Simulation summary

crystal, case, theory, remark, "electronic adsorption energy ΔE_ads, exothermic negative [eV]"
"SiMe3(NMe2) adsorbed on GaN(0001), with OH on three in four of the top Ga atoms and H2O on the rest", molecularly adsorbed at 0.95 per nm², rev-vdW-DF2//r2SCAN+rVV10, "not checked against measurements; the slab has an unscreened polarization field; the surface is metastable, as it has a lower form; at best metastable, as a reacted form is lower in r2SCAN+rVV10", -0.57